Relaxed structures from a DFT study of the ligand transfer F* + Sn(acac)2 → acac* + SnF(acac), which hands acac to a top Al atom (originally bonded to 6 F) on α-AlF3(01-12) at its sixfold site

They can include metastable forms and reference structures, such as a clean host or a free molecule. Learned potentials proposed many of the starting structures, and made any amorphous part.

A slab (Al48C10F144H14O4Sn), relaxed in r2SCAN+rVV10 with the first 56 atoms held:
221
Lattice="13.872 0 0 0.5614 13.8607 0 0 0 27.5" pbc="T T F"
F 6.68 0.451 6
F 13.616 0.451 6.001
F 3.353 3.916 6
F 10.285 3.914 6.001
F 6.958 7.379 6.001
F 13.898 7.383 6
F 3.633 10.847 6
F 10.57 10.849 6
F 1.965 0.369 7.363
F 8.901 0.369 7.363
F 3.991 1.794 7.396
F 10.927 1.794 7.397
F 5.574 3.834 7.363
F 12.509 3.834 7.362
F 0.663 5.26 7.395
F 7.6 5.259 7.396
F 2.246 7.3 7.363
F 9.181 7.299 7.362
F 4.272 8.725 7.396
F 11.207 8.725 7.395
F 5.854 10.765 7.363
F 12.791 10.765 7.363
F 0.944 12.19 7.396
F 7.88 12.19 7.396
Al 0.153 0.141 7.579
Al 7.089 0.141 7.579
Al 3.762 3.606 7.579
Al 10.697 3.606 7.58
Al 0.434 7.072 7.579
Al 7.37 7.071 7.579
Al 4.042 10.536 7.579
Al 10.978 10.537 7.579
Al 3.605 0.18 7.966
Al 10.541 0.18 7.967
Al 0.277 3.646 7.966
Al 7.214 3.645 7.967
Al 3.886 7.111 7.966
Al 10.822 7.111 7.965
Al 0.559 10.576 7.966
Al 7.494 10.576 7.966
F 6.93 1.913 8.076
F 13.866 1.913 8.076
F 2.002 3.298 8.083
F 8.938 3.297 8.086
F 3.603 5.378 8.076
F 10.539 5.378 8.075
F 5.611 6.763 8.085
F 12.546 6.763 8.082
F 7.211 8.843 8.075
F 14.147 8.843 8.077
F 2.283 10.227 8.084
F 9.219 10.228 8.083
F 3.883 12.308 8.076
F 10.819 12.308 8.077
F 5.891 13.693 8.084
F 12.827 13.693 8.084
F 4.148 3.343 9.413
F 0.818 6.798 9.415
F 7.749 6.803 9.415
F 11.363 10.249 9.41
F 4.419 10.266 9.417
F 11.062 3.358 9.461
F 1.071 13.752 9.468
F 8.006 13.759 9.458
F 3.305 0.616 9.612
F 10.257 0.616 9.61
F 6.912 4.061 9.618
F 13.824 4.073 9.605
F 3.56 7.544 9.611
F 10.503 7.516 9.617
F 7.173 10.993 9.612
F 14.113 11.006 9.615
F 2.127 4.077 10.835
F 11.512 12.392 10.836
F 5.461 0.611 10.941
F 0.675 2.008 10.931
F 7.601 2.017 10.938
F 9.074 4.07 10.931
F 4.267 5.497 10.866
F 11.21 5.472 10.942
F 5.729 7.542 10.869
F 12.671 7.519 10.858
F 0.949 8.949 10.867
F 7.879 8.941 10.86
F 2.406 10.993 10.871
F 9.348 10.979 10.861
F 4.563 12.416 10.874
F 12.414 0.603 10.954
Al 3.878 3.753 11.12
Al 0.549 7.21 11.118
Al 7.485 7.21 11.126
Al 4.163 10.681 11.125
Al 11.098 10.666 11.117
Al 0.28 0.274 11.239
Al 7.216 0.272 11.23
Al 10.818 3.726 11.222
Al 3.744 0.294 11.341
Al 10.685 0.261 11.328
Al 0.416 3.745 11.31
Al 4.019 7.222 11.34
Al 10.955 7.202 11.349
Al 0.694 10.678 11.345
Al 7.631 10.669 11.345
Al 7.351 3.75 11.352
F 10.431 2.013 11.632
F 3.476 2.066 11.601
F 5.584 3.444 11.61
F 12.559 3.41 11.617
F 7.083 5.524 11.588
F 14.046 5.511 11.61
F 2.263 6.898 11.616
F 9.2 6.895 11.621
F 3.765 8.981 11.612
F 10.715 8.968 11.603
F 5.87 10.342 11.609
F 12.816 10.339 11.611
F 7.375 12.413 11.616
F 2.565 13.8 11.607
F 9.512 13.773 11.582
F 14.318 12.423 11.655
F 14.098 7.705 12.849
F 3.55 4.25 12.853
F 7.171 7.673 12.864
F 3.833 11.142 12.86
F 10.784 11.121 12.854
F 0.068 0.675 13.037
F 6.984 0.662 12.967
F 0.873 3.477 13.018
F 10.588 4.133 12.978
F 11.657 13.757 13.018
F 4.065 0.039 13.06
F 7.72 3.557 13.059
F 4.401 6.948 13.068
F 11.365 6.971 13.07
F 8.023 10.337 13.051
F 1.086 10.395 13.078
F 9.121 0.692 14.299
F 11.259 2.069 14.31
F 12.726 4.165 14.343
F 0.996 5.653 14.321
F 8.18 12.466 14.317
F 4.269 2.201 14.375
F 5.712 4.213 14.439
F 2.396 7.62 14.419
F 9.343 7.599 14.441
F 4.538 9.085 14.41
F 11.514 9.067 14.443
F 6.003 11.025 14.407
F 12.932 11.045 14.41
F 2.124 0.693 14.532
Al 3.992 3.924 14.486
F 7.889 5.642 14.45
Al 0.658 7.382 14.477
Al 7.591 7.366 14.506
Al 4.268 10.827 14.494
Al 11.185 10.8 14.496
F 1.237 12.508 14.513
Al 10.998 3.8 14.718
Al 0.589 3.941 14.738
Al 0.403 0.383 14.816
Al 7.371 0.371 14.757
Al 10.791 0.369 14.768
Al 3.914 0.447 14.874
Al 7.489 3.865 14.881
Al 4.164 7.349 14.899
Al 11.106 7.311 14.89
Al 0.816 10.784 14.899
Al 7.78 10.814 14.885
F 5.624 0.056 14.99
F 7.085 2.146 14.996
F 9.269 3.525 15.043
F 12.539 0.066 15.066
F 0.151 2.185 15.136
F 2.349 3.579 15.07
F 10.79 5.546 15.087
F 3.803 5.558 15.129
F 5.954 7.034 15.091
F 12.935 6.996 15.092
F 0.507 8.997 15.129
F 7.451 8.994 15.123
F 9.583 10.444 15.1
F 2.639 10.488 15.115
F 11.034 12.442 15.109
F 4.136 12.476 15.086
F 7.778 0.153 16.376
F 0.335 4.371 16.387
O 10.568 0.75 16.519
F 3.692 0.903 16.483
F 7.268 4.285 16.497
F 10.871 7.691 16.508
F 3.869 7.75 16.495
F 0.475 11.118 16.514
F 7.482 11.138 16.494
O 11.407 3.345 16.564
H 2.67 12.327 16.553
O 0.448 0.402 16.796
H 9.49 5.344 17.221
C 9.9 1.036 17.548
C 10.41 3.467 17.479
Sn 13.325 2.481 17.622
C 2.601 12.642 17.581
H 3.488 13.249 17.788
C 1.414 13.495 17.778
C 9.726 2.392 17.96
C 10.134 4.846 17.951
H 11.047 5.439 18.015
H 10.047 12.844 17.963
H 2.574 11.772 18.23
C 9.925 13.82 18.423
H 8.304 0.133 18.603
O 12.223 0.988 18.8
H 9.012 2.574 18.751
H 9.6 4.842 18.899
C 0.822 13.461 19.04
H 9.885 0.009 19.381
C 12.902 0.123 19.449
H 1.296 12.782 19.734
H 12.189 12.642 20.479
C 12.855 13.475 20.719
H 11.699 0.395 21.192
H 13.611 13.103 21.408

A slab (Al48C10F144H14O4Sn), relaxed in r2SCAN+rVV10 with the first 56 atoms held:
221
Lattice="13.872 0 0 0.5614 13.8607 0 0 0 27.5" pbc="T T F"
F 6.68 0.451 6
F 13.616 0.451 6.001
F 3.353 3.916 6
F 10.285 3.914 6.001
F 6.958 7.379 6.001
F 13.898 7.383 6
F 3.633 10.847 6
F 10.57 10.849 6
F 1.965 0.369 7.363
F 8.901 0.369 7.363
F 3.991 1.794 7.396
F 10.927 1.794 7.397
F 5.574 3.834 7.363
F 12.509 3.834 7.362
F 0.663 5.26 7.395
F 7.6 5.259 7.396
F 2.246 7.3 7.363
F 9.181 7.299 7.362
F 4.272 8.725 7.396
F 11.207 8.725 7.395
F 5.854 10.765 7.363
F 12.791 10.765 7.363
F 0.944 12.19 7.396
F 7.88 12.19 7.396
Al 0.153 0.141 7.579
Al 7.089 0.141 7.579
Al 3.762 3.606 7.579
Al 10.697 3.606 7.58
Al 0.434 7.072 7.579
Al 7.37 7.071 7.579
Al 4.042 10.536 7.579
Al 10.978 10.537 7.579
Al 3.605 0.18 7.966
Al 10.541 0.18 7.967
Al 0.277 3.646 7.966
Al 7.214 3.645 7.967
Al 3.886 7.111 7.966
Al 10.822 7.111 7.965
Al 0.559 10.576 7.966
Al 7.494 10.576 7.966
F 6.93 1.913 8.076
F 13.866 1.913 8.076
F 2.002 3.298 8.083
F 8.938 3.297 8.086
F 3.603 5.378 8.076
F 10.539 5.378 8.075
F 5.611 6.763 8.085
F 12.546 6.763 8.082
F 7.211 8.843 8.075
F 14.147 8.843 8.077
F 2.283 10.227 8.084
F 9.219 10.228 8.083
F 3.883 12.308 8.076
F 10.819 12.308 8.077
F 5.891 13.693 8.084
F 12.827 13.693 8.084
F 4.148 3.343 9.413
F 0.819 6.798 9.414
F 7.749 6.803 9.416
F 11.363 10.249 9.41
F 4.419 10.267 9.418
F 11.062 3.358 9.462
F 1.071 13.752 9.468
F 8.005 13.759 9.458
F 3.305 0.616 9.612
F 10.255 0.616 9.61
F 6.914 4.059 9.619
F 13.824 4.074 9.605
F 3.56 7.544 9.611
F 10.502 7.516 9.616
F 7.173 10.992 9.612
F 14.113 11.007 9.615
F 2.128 4.078 10.835
F 11.511 12.391 10.834
F 5.461 0.611 10.94
F 0.675 2.009 10.928
F 7.602 2.017 10.941
F 9.075 4.07 10.934
F 4.267 5.497 10.867
F 11.21 5.471 10.942
F 5.728 7.542 10.87
F 12.671 7.519 10.855
F 7.878 8.94 10.862
F 0.949 8.95 10.866
F 2.406 10.995 10.871
F 9.347 10.978 10.861
F 4.563 12.417 10.875
F 12.414 0.603 10.951
Al 3.879 3.753 11.12
Al 0.548 7.211 11.117
Al 7.485 7.209 11.127
Al 4.162 10.682 11.126
Al 11.098 10.665 11.116
Al 0.28 0.275 11.239
Al 7.216 0.272 11.229
Al 10.818 3.725 11.224
Al 3.743 0.295 11.342
Al 10.684 0.26 11.326
Al 0.417 3.746 11.308
Al 4.019 7.223 11.341
Al 10.955 7.201 11.347
Al 0.694 10.679 11.345
Al 7.631 10.669 11.346
Al 7.352 3.75 11.355
F 10.432 2.012 11.632
F 3.475 2.066 11.601
F 5.585 3.444 11.611
F 12.56 3.409 11.616
F 7.083 5.524 11.588
F 14.046 5.512 11.608
F 2.262 6.899 11.615
F 9.201 6.894 11.621
F 3.764 8.982 11.612
F 10.716 8.967 11.602
F 5.869 10.342 11.609
F 12.816 10.339 11.61
F 7.375 12.412 11.615
F 2.564 13.801 11.606
F 9.511 13.772 11.581
F 14.317 12.424 11.655
F 14.096 7.708 12.847
F 3.554 4.25 12.854
F 7.17 7.67 12.866
F 3.833 11.142 12.862
F 10.783 11.118 12.853
F 0.067 0.678 13.036
F 6.982 0.661 12.966
F 0.874 3.478 13.015
F 10.591 4.129 12.98
F 11.658 13.755 13.015
F 4.063 0.04 13.061
F 7.719 3.561 13.063
F 4.399 6.95 13.069
F 11.369 6.97 13.067
F 8.02 10.337 13.052
F 1.087 10.396 13.078
F 9.12 0.689 14.293
F 11.262 2.068 14.313
F 12.725 4.166 14.344
F 0.995 5.656 14.312
F 8.177 12.465 14.317
F 4.269 2.201 14.379
F 2.394 7.622 14.42
F 9.344 7.599 14.427
F 4.536 9.086 14.41
F 11.516 9.065 14.449
F 6.001 11.024 14.413
F 12.931 11.045 14.405
F 2.123 0.696 14.532
Al 3.995 3.925 14.488
F 5.714 4.213 14.452
F 7.89 5.64 14.461
Al 0.656 7.385 14.475
Al 7.592 7.364 14.509
Al 4.266 10.828 14.496
Al 11.185 10.799 14.494
F 1.236 12.511 14.514
Al 11.001 3.795 14.725
Al 0.591 3.945 14.732
Al 0.401 0.387 14.817
Al 7.37 0.37 14.754
Al 10.79 0.367 14.762
Al 3.911 0.447 14.877
Al 7.495 3.864 14.893
Al 11.104 7.309 14.882
Al 4.163 7.351 14.899
Al 0.815 10.787 14.899
Al 7.78 10.813 14.886
F 5.622 0.056 14.99
F 7.088 2.145 14.994
F 9.274 3.521 15.045
F 12.538 0.065 15.062
F 0.151 2.192 15.133
F 2.349 3.582 15.068
F 10.789 5.543 15.082
F 3.801 5.56 15.129
F 5.952 7.035 15.09
F 12.933 6.998 15.091
F 0.505 8.999 15.128
F 7.454 8.991 15.125
F 9.583 10.442 15.098
F 2.637 10.49 15.118
F 11.033 12.441 15.105
F 4.133 12.476 15.089
F 7.775 0.153 16.374
F 0.339 4.385 16.38
O 10.558 0.741 16.511
F 3.689 0.899 16.486
F 7.276 4.272 16.51
F 10.856 7.673 16.502
F 3.868 7.752 16.495
F 0.469 11.119 16.512
F 7.487 11.136 16.496
O 11.423 3.344 16.583
H 2.665 12.339 16.566
O 0.441 0.414 16.792
H 10.193 5.575 17.323
C 9.869 1.035 17.522
C 10.418 3.456 17.497
Sn 13.345 2.513 17.625
C 2.58 12.649 17.594
H 3.468 13.249 17.819
C 1.396 13.51 17.78
C 9.679 2.394 17.916
H 10.023 12.847 17.957
C 10.255 4.805 18.091
H 2.538 11.776 18.238
C 9.91 13.826 18.415
H 8.294 0.14 18.621
H 8.947 2.58 18.689
H 9.378 4.855 18.732
H 11.15 5.052 18.676
O 12.212 1.036 18.788
C 0.796 13.488 19.039
H 9.894 0.018 19.359
C 12.882 0.167 19.443
H 1.261 12.81 19.74
H 12.191 12.678 20.492
C 12.831 13.535 20.718
H 11.651 0.451 21.165
H 13.589 13.2 21.423

A slab (Al48C10F144H14O4Sn), relaxed in r2SCAN+rVV10 with the first 56 atoms held:
221
Lattice="13.872 0 0 0.5614 13.8607 0 0 0 27.5" pbc="T T F"
F 6.68 0.451 6
F 13.616 0.451 6.001
F 3.353 3.916 6
F 10.285 3.914 6.001
F 6.958 7.379 6.001
F 13.898 7.383 6
F 3.633 10.847 6
F 10.57 10.849 6
F 1.965 0.369 7.363
F 8.901 0.369 7.363
F 3.991 1.794 7.396
F 10.927 1.794 7.397
F 5.574 3.834 7.363
F 12.509 3.834 7.362
F 0.663 5.26 7.395
F 7.6 5.259 7.396
F 2.246 7.3 7.363
F 9.181 7.299 7.362
F 4.272 8.725 7.396
F 11.207 8.725 7.395
F 5.854 10.765 7.363
F 12.791 10.765 7.363
F 0.944 12.19 7.396
F 7.88 12.19 7.396
Al 0.153 0.141 7.579
Al 7.089 0.141 7.579
Al 3.762 3.606 7.579
Al 10.697 3.606 7.58
Al 0.434 7.072 7.579
Al 7.37 7.071 7.579
Al 4.042 10.536 7.579
Al 10.978 10.537 7.579
Al 3.605 0.18 7.966
Al 10.541 0.18 7.967
Al 0.277 3.646 7.966
Al 7.214 3.645 7.967
Al 3.886 7.111 7.966
Al 10.822 7.111 7.965
Al 0.559 10.576 7.966
Al 7.494 10.576 7.966
F 6.93 1.913 8.076
F 13.866 1.913 8.076
F 2.002 3.298 8.083
F 8.938 3.297 8.086
F 3.603 5.378 8.076
F 10.539 5.378 8.075
F 5.611 6.763 8.085
F 12.546 6.763 8.082
F 7.211 8.843 8.075
F 14.147 8.843 8.077
F 2.283 10.227 8.084
F 9.219 10.228 8.083
F 3.883 12.308 8.076
F 10.819 12.308 8.077
F 5.891 13.693 8.084
F 12.827 13.693 8.084
F 4.137 3.341 9.423
F 11.083 3.324 9.407
F 0.817 6.797 9.417
F 7.746 6.811 9.414
F 4.431 10.267 9.415
F 1.103 13.731 9.41
F 11.328 10.29 9.484
F 8.001 13.772 9.481
F 3.306 0.622 9.612
F 10.208 0.594 9.606
F 6.886 4.043 9.617
F 13.827 4.076 9.612
F 3.556 7.541 9.609
F 10.498 7.541 9.606
F 7.229 10.984 9.631
F 14.128 11.004 9.614
F 12.389 0.589 10.821
F 9.056 4.058 10.843
F 11.205 5.468 10.845
F 12.674 7.516 10.848
F 5.461 0.622 10.95
F 0.658 2.022 10.871
F 2.117 4.069 10.871
F 4.263 5.489 10.87
F 5.725 7.541 10.854
F 0.97 8.942 10.871
F 7.901 8.946 10.909
F 2.426 11.003 10.868
F 4.563 12.423 10.864
F 11.503 12.391 10.944
F 7.591 2.017 11.003
F 9.368 10.99 11.019
Al 0.264 0.277 11.117
Al 10.806 3.733 11.11
Al 3.872 3.75 11.134
Al 0.549 7.211 11.127
Al 7.482 7.216 11.126
Al 4.177 10.679 11.125
Al 3.742 0.292 11.34
Al 7.205 0.268 11.263
Al 10.673 0.267 11.31
Al 0.406 3.749 11.343
Al 4.015 7.22 11.336
Al 10.955 7.196 11.322
Al 0.715 10.674 11.342
Al 11.119 10.655 11.275
Al 7.341 3.759 11.35
Al 7.645 10.673 11.394
F 10.434 2.037 11.589
F 3.478 2.058 11.616
F 5.583 3.447 11.631
F 12.525 3.425 11.608
F 7.078 5.525 11.578
F 14.034 5.512 11.617
F 2.262 6.889 11.613
F 9.198 6.861 11.587
F 10.722 8.933 11.646
F 3.769 8.981 11.608
F 5.883 10.336 11.603
F 12.86 10.316 11.622
F 7.36 12.417 11.635
F 14.328 12.44 11.612
F 2.544 13.826 11.589
F 9.505 13.8 11.623
F 13.79 0.76 12.842
F 10.486 4.191 12.845
F 3.538 4.229 12.869
F 7.125 7.66 12.86
F 14.092 7.683 12.867
F 3.901 11.153 12.859
F 11.122 0.04 13.011
F 6.952 0.601 13.029
F 11.388 6.867 13.022
F 10.929 11.024 13.044
F 4.115 0.024 13.054
F 0.786 3.477 13.072
F 7.767 3.617 13.064
F 4.391 6.926 13.057
F 1.151 10.403 13.055
F 7.962 10.409 13.137
F 9.319 7.605 14.17
F 2.09 0.707 14.254
F 4.571 9.069 14.337
F 9.073 0.688 14.37
F 11.202 2.151 14.427
F 12.64 4.094 14.423
F 5.698 4.206 14.401
F 0.901 5.618 14.417
F 2.373 7.566 14.416
F 11.547 8.992 14.409
F 13.047 11.062 14.412
F 1.259 12.573 14.407
Al 0.368 0.438 14.477
F 4.247 2.19 14.472
Al 3.963 3.928 14.51
Al 10.892 3.883 14.486
F 7.908 5.655 14.526
Al 0.62 7.357 14.511
Al 7.595 7.383 14.496
Al 4.29 10.808 14.505
F 6.018 11.026 14.589
F 8.166 12.528 14.592
Al 3.815 0.403 14.846
Al 7.334 0.415 14.848
Al 10.81 0.4 14.752
Al 11.034 7.316 14.798
F 7.084 2.176 14.934
Al 0.535 3.87 14.906
Al 7.469 3.909 14.886
Al 4.157 7.354 14.879
Al 11.337 10.719 14.864
Al 0.89 10.805 14.876
Al 7.823 10.79 14.999
F 5.573 0.106 15.111
F 12.604 0.119 15.052
F 0.245 2.065 15.141
F 2.335 3.597 15.102
F 9.283 3.551 15.111
F 10.758 5.521 15.063
F 5.955 7.038 15.068
F 12.863 7.01 15.12
F 0.521 8.996 15.143
F 2.675 10.435 15.058
F 9.588 10.452 15.123
F 4.071 12.46 15.07
F 11.055 12.518 15.053
F 3.82 5.562 15.151
F 7.499 8.97 15.195
F 10.47 7.618 16.347
F 3.308 0.748 16.411
F 10.482 0.756 16.415
F 7.171 4.209 16.508
F 0.237 4.277 16.498
F 3.884 7.81 16.461
F 0.765 11.227 16.489
O 11.757 10.603 16.646
F 7.564 11.111 16.625
O 7.765 0.475 16.714
H 5.527 2.034 16.651
H 12.844 8.22 17.076
H 5.233 0.592 17.592
C 7.244 1.232 17.644
C 5.787 1.531 17.577
C 12.305 10.168 17.735
Sn 10.395 12.936 17.708
O 12.554 13.134 17.791
C 12.434 8.7 17.959
H 11.448 8.261 18.105
H 5.465 2.149 18.408
C 13.17 12.342 18.568
H 1.338 12.815 18.588
C 7.914 1.794 18.731
C 12.833 10.987 18.731
H 13.069 8.488 18.814
O 10.023 0.708 19.07
H 7.316 2.535 19.239
C 9.193 1.646 19.289
C 14.363 12.894 19.276
H 13.649 0.087 19.508
H 13.331 10.468 19.536
H 10.505 3.192 19.867
H 0.737 12.328 20.172
C 9.651 2.66 20.292
H 8.88 3.382 20.548
H 10.008 2.154 21.19

A slab (Al48C5F143H7O2), relaxed in r2SCAN+rVV10 with the first 56 atoms held:
205
Lattice="13.872 0 0 0.5614 13.8607 0 0 0 27.5" pbc="T T F"
F 6.68 0.451 6
F 13.616 0.451 6.001
F 3.353 3.916 6
F 10.285 3.914 6.001
F 6.958 7.379 6.001
F 13.898 7.383 6
F 3.633 10.847 6
F 10.57 10.849 6
F 1.965 0.369 7.363
F 8.901 0.369 7.363
F 3.991 1.794 7.396
F 10.927 1.794 7.397
F 5.574 3.834 7.363
F 12.509 3.834 7.362
F 0.663 5.26 7.395
F 7.6 5.259 7.396
F 2.246 7.3 7.363
F 9.181 7.299 7.362
F 4.272 8.725 7.396
F 11.207 8.725 7.395
F 5.854 10.765 7.363
F 12.791 10.765 7.363
F 0.944 12.19 7.396
F 7.88 12.19 7.396
Al 0.153 0.141 7.579
Al 7.089 0.141 7.579
Al 3.762 3.606 7.579
Al 10.697 3.606 7.58
Al 0.434 7.072 7.579
Al 7.37 7.071 7.579
Al 4.042 10.536 7.579
Al 10.978 10.537 7.579
Al 3.605 0.18 7.966
Al 10.541 0.18 7.967
Al 0.277 3.646 7.966
Al 7.214 3.645 7.967
Al 3.886 7.111 7.966
Al 10.822 7.111 7.965
Al 0.559 10.576 7.966
Al 7.494 10.576 7.966
F 6.93 1.913 8.076
F 13.866 1.913 8.076
F 2.002 3.298 8.083
F 8.938 3.297 8.086
F 3.603 5.378 8.076
F 10.539 5.378 8.075
F 5.611 6.763 8.085
F 12.546 6.763 8.082
F 7.211 8.843 8.075
F 14.147 8.843 8.077
F 2.283 10.227 8.084
F 9.219 10.228 8.083
F 3.883 12.308 8.076
F 10.819 12.308 8.077
F 5.891 13.693 8.084
F 12.827 13.693 8.084
F 4.138 3.341 9.424
F 11.074 3.358 9.415
F 0.81 6.794 9.423
F 7.742 6.809 9.427
F 4.424 10.27 9.419
F 1.1 13.729 9.416
F 8.029 13.747 9.433
F 11.341 10.309 9.458
F 3.297 0.609 9.616
F 10.219 0.551 9.62
F 6.896 4.074 9.614
F 13.829 4.069 9.613
F 3.572 7.534 9.616
F 10.51 7.487 9.62
F 7.198 11.008 9.616
F 14.126 11.003 9.611
F 5.459 0.613 10.896
F 12.392 0.594 10.853
F 0.667 2.009 10.872
F 7.601 2.031 10.888
F 2.121 4.058 10.87
F 9.055 4.101 10.891
F 4.269 5.484 10.888
F 11.217 5.465 10.935
F 5.733 7.537 10.889
F 12.671 7.501 10.891
F 0.963 8.93 10.869
F 7.885 8.953 10.886
F 2.415 10.994 10.862
F 9.353 11.008 10.934
F 4.558 12.42 10.881
F 11.496 12.412 11.049
Al 0.269 0.267 11.127
Al 3.872 3.745 11.138
Al 10.807 3.741 11.135
Al 0.551 7.198 11.139
Al 7.488 7.217 11.145
Al 4.163 10.676 11.133
Al 7.213 0.289 11.152
Al 11.103 10.645 11.225
Al 0.408 3.735 11.343
Al 0.703 10.662 11.341
Al 3.744 0.285 11.353
Al 10.678 0.3 11.357
Al 7.341 3.761 11.35
Al 4.02 7.215 11.354
Al 10.954 7.192 11.373
Al 7.636 10.688 11.356
F 10.378 2.064 11.52
F 3.486 2.047 11.618
F 5.586 3.428 11.614
F 12.527 3.398 11.603
F 7.077 5.52 11.617
F 14.04 5.495 11.621
F 2.268 6.88 11.616
F 9.195 6.866 11.623
F 10.693 8.925 11.575
F 3.77 8.978 11.615
F 12.844 10.307 11.59
F 5.875 10.359 11.596
F 14.325 12.43 11.612
F 7.375 12.457 11.616
F 2.55 13.819 11.611
F 9.488 13.838 11.65
F 13.828 0.741 12.86
F 6.92 0.771 12.896
F 10.503 4.094 12.913
F 3.543 4.21 12.877
F 7.189 7.687 12.886
F 14.11 7.661 12.879
F 3.854 11.146 12.868
F 1.13 10.377 13.048
F 10.847 10.885 12.961
F 4.133 0.022 13.077
F 11.102 0.338 13.079
F 0.804 3.455 13.064
F 7.715 3.49 13.073
F 4.403 6.94 13.078
F 11.316 6.927 13.107
F 7.967 10.422 13.074
F 12.992 11.047 14.346
F 2.111 0.652 14.404
F 4.244 2.16 14.437
F 5.687 4.133 14.403
F 12.638 4.054 14.36
F 0.92 5.592 14.423
F 7.841 5.63 14.4
F 2.382 7.554 14.425
F 4.541 9.078 14.413
F 5.988 11.056 14.43
F 1.247 12.536 14.38
F 8.141 12.589 14.416
Al 0.375 0.397 14.497
Al 3.948 3.894 14.525
Al 0.64 7.34 14.526
Al 7.572 7.372 14.541
F 9.319 7.559 14.524
F 11.507 9.022 14.524
Al 4.254 10.818 14.517
Al 7.289 0.452 14.553
F 9.033 0.755 14.619
Al 10.895 3.873 14.579
F 10.922 12.54 14.607
Al 11.237 10.792 14.758
Al 10.804 0.335 14.926
Al 3.865 0.404 14.916
F 11.174 2.15 14.87
Al 0.522 3.846 14.891
Al 7.442 3.901 14.901
Al 4.149 7.337 14.915
Al 0.824 10.789 14.87
Al 7.764 10.819 14.909
Al 11.1 7.331 14.973
F 12.623 0.05 15.093
F 5.661 0.112 15.121
F 0.225 2.036 15.12
F 7.103 2.108 15.136
F 2.322 3.561 15.113
F 9.235 3.595 15.104
F 3.824 5.534 15.144
F 5.943 7.023 15.109
F 12.908 6.989 15.133
F 0.52 8.987 15.136
F 7.41 9.011 15.142
F 2.632 10.477 15.083
F 9.499 10.463 15.054
F 4.111 12.467 15.126
F 10.805 5.508 15.169
F 3.551 0.81 16.501
F 0.172 4.225 16.477
F 7.158 4.318 16.49
F 3.852 7.753 16.499
O 11.54 11.017 16.499
F 0.609 11.226 16.472
F 7.46 11.256 16.491
F 10.835 7.632 16.594
O 10.571 0.192 16.666
C 11.938 11.238 17.676
C 11.693 13.779 17.802
H 12.055 1.798 18.134
H 11.778 9.181 18.174
H 13.409 9.857 18.216
C 12.023 12.519 18.274
C 12.363 10.05 18.471
C 11.383 1.115 18.663
H 10.444 1.652 18.816
H 12.428 12.508 19.276
H 12.298 10.222 19.543
H 11.82 0.863 19.625
